We ran LAK on r2SCAN geometries on a Ga atom (bonded to 5 O; 3.41 Å from the defect) at an O vacancy (charge 0; the missing O was bonded to 3 Ga; nearest metals Ga at 1.4 Å, Ga at 1.7 Å, Ga at 2.8 Å, Ga at 3.1 Å and Ga at 3.3 Å) in amorphous In-Ga oxide (In:Ga = 1:5) (remark: such values missed their lab check; a learned potential made the glass; includes a lasting rearrangement of the glass) and found that its C_Q(⁷¹Ga) is -12.7 MHz.

When a Ga atom (bonded to 5 O at 1.86 to 2.00 Å) in a-InGaO (In:Ga = 1:2) (defect-free, quenched sample 3) is calculated with LAK on r2SCAN geometries (remark: such values missed their lab check; a learned potential made the glass), the C_Q(⁷¹Ga) is 10.7 MHz.

We ran r2SCAN with semicore states on a Ga atom (bonded to 4 O at 1.81 to 1.85 Å) (the highest in coupling of 3 such) in a-GaZnO (Ga:Zn = 5:1) (defect-free, quenched sample 6) (remark: such values missed their lab check; a learned potential made the glass; the sign means little, as η is near 1) and found that its C_Q(⁷¹Ga) is 14.7 MHz.

When a Ga atom (bonded to 4 O; 3.29 Å from the defect) at an O vacancy (charge 0; the missing O was bonded to 3 Ga; nearest metals Ga at 1.4 Å, Ga at 1.7 Å, Ga at 2.3 Å, Ga at 3.3 Å and Ga at 3.4 Å) in amorphous Ga₂O₃ is calculated with r2SCAN meta-GGA (remark: such values missed their lab check; a learned potential made the glass; includes a lasting rearrangement of the glass), the C_Q(⁷¹Ga) is -15.8 MHz and the asymmetry parameter η of the electric field gradient tensor is 0.35.